formula & symmetry & system & theory & calculated E$_{gap}$ [eV] \\
\hline
Zr2VCr & R-3m & on the lattice of Zr2VMo & HSE & 0.00 \\